Simulation summary

Formula  Space group  System  Functional  Maximum p-type thermoelectric figure of merit at 600 K (κ_L scaled from 300 K)
ZrSe₂  No. 164  -  derived from AMSET without the carriers' screening of phonons (r²SCAN's bands fitted to HSE06's, with spin-orbit coupling), and from the phonons' Boltzmann equation (r²SCAN+rVV10)  0.103
RuSi2  Cmce  -  derived from AMSET without the carriers' screening of phonons (r²SCAN's bands fitted to HSE06's, with spin-orbit coupling), and from the phonons' Boltzmann equation (r²SCAN)  0.050
Si2TeSe2  Cc  -  derived from AMSET without the carriers' screening of phonons (r²SCAN's bands fitted to HSE06's, with spin-orbit coupling), and from the phonons' Boltzmann equation (r²SCAN+rVV10)  0.74
AlCdSbSe  No. 31  temperature: 600, bands: hse06, carriers: holes, doping: 19  derived from AMSET without the carriers' screening of phonons (r²SCAN's bands fitted to HSE06's, with spin-orbit coupling), and from the phonons' Boltzmann equation (r²SCAN+rVV10)  0.216
ilmenite NaBiO3  R-3  -  derived from AMSET without the carriers' screening of phonons (r²SCAN's bands fitted to HSE06's, with spin-orbit coupling), and from the phonons' Boltzmann equation (r²SCAN)  0.0323
Cd2Ge2AsP3  C2  -  derived from AMSET without the carriers' screening of phonons (r²SCAN's bands fitted to HSE06's, with spin-orbit coupling), and from the phonons' Boltzmann equation (r²SCAN)  0.263
Ag₃Rb₃P₂  No. 166  -  derived from AMSET without the carriers' screening of phonons (r²SCAN's bands fitted to HSE06's, with spin-orbit coupling), and from the phonons' Boltzmann equation (r²SCAN+rVV10)  0.76
Sr3AsP2  P-62m  -  derived from AMSET without the carriers' screening of phonons (r²SCAN's bands fitted to HSE06's, with spin-orbit coupling), and from the phonons' Boltzmann equation (r²SCAN)  0.151
KGe  I41/acd  -  derived from AMSET without the carriers' screening of phonons (r²SCAN's bands fitted to HSE06's, with spin-orbit coupling), and from the phonons' Boltzmann equation (r²SCAN)  0.25
SbS₂  No. 12  -  derived from AMSET without the carriers' screening of phonons (r²SCAN's bands fitted to HSE06's, with spin-orbit coupling), and from the phonons' Boltzmann equation (r²SCAN+rVV10)  0.5
InCd₂AgS₄  No. 8  -  derived from AMSET without the carriers' screening of phonons (r²SCAN's bands fitted to HSE06's, with spin-orbit coupling), and from the phonons' Boltzmann equation (r²SCAN+rVV10)  0.5
PtLi₂O₂  No. 71  -  derived from AMSET without the carriers' screening of phonons (r²SCAN's bands fitted to HSE06's, with spin-orbit coupling), and from the phonons' Boltzmann equation (r²SCAN+rVV10)  0.060
ordered In₀.₂Al₀.₈Sb  No. 44  -  derived from AMSET without the carriers' screening of phonons (r²SCAN's bands fitted to HSE06's, with spin-orbit coupling), and from the phonons' Boltzmann equation (r²SCAN+rVV10)  0.179
AcN  No. 186  -  derived from AMSET without the carriers' screening of phonons (r²SCAN's bands fitted to HSE06's, with spin-orbit coupling), and from the phonons' Boltzmann equation (r²SCAN+rVV10)  0.0402
ordered Ga₀.₅Al₀.₅N  No. 156  -  derived from AMSET without the carriers' screening of phonons (r²SCAN's bands fitted to HSE06's, with spin-orbit coupling), and from the phonons' Boltzmann equation (r²SCAN)  0.0071
Ga₂SiTe  No. 122  -  derived from AMSET without the carriers' screening of phonons (r²SCAN's bands fitted to HSE06's, with spin-orbit coupling), and from the phonons' Boltzmann equation (r²SCAN)  0.267
PtZnNa₂O₄  No. 13  temperature: 600, bands: hse06, carriers: holes, doping: 19  derived from AMSET without the carriers' screening of phonons (r²SCAN's bands fitted to HSE06's, with spin-orbit coupling), and from the phonons' Boltzmann equation (r²SCAN)  0.0175
ordered Mg₀.₅Hg₀.₅Te  No. 122  temperature: 300  derived from AMSET without the carriers' screening of phonons (r²SCAN's bands fitted to HSE06's, with spin-orbit coupling), and from the phonons' Boltzmann equation (r²SCAN)  0.803
GaZn₂AgSe₄  No. 121  -  derived from AMSET without the carriers' screening of phonons (r²SCAN's bands fitted to HSE06's, with spin-orbit coupling), and from the phonons' Boltzmann equation (r²SCAN)  0.39
Ag₂GeO₃  No. 19  -  derived from AMSET without the carriers' screening of phonons (r²SCAN's bands fitted to HSE06's, with spin-orbit coupling), and from the phonons' Boltzmann equation (r²SCAN)  0.083
InZn₂NaTe₄  No. 121  -  derived from AMSET without the carriers' screening of phonons (r²SCAN's bands fitted to HSE06's, with spin-orbit coupling), and from the phonons' Boltzmann equation (r²SCAN)  0.463
defect chalcopyrite CdGa2Se4  I-4  -  derived from AMSET without the carriers' screening of phonons (r²SCAN's bands fitted to HSE06's, with spin-orbit coupling), and from the phonons' Boltzmann equation (r²SCAN+rVV10)  0.216
MgCu₂SiTe₄  No. 121  -  derived from AMSET without the carriers' screening of phonons (r²SCAN's bands fitted to HSE06's, with spin-orbit coupling), and from the phonons' Boltzmann equation (r²SCAN+rVV10)  0.449
CdInSbTe  R3m  -  derived from AMSET without the carriers' screening of phonons (r²SCAN's bands fitted to HSE06's, with spin-orbit coupling), and from the phonons' Boltzmann equation (r²SCAN+rVV10)  0.315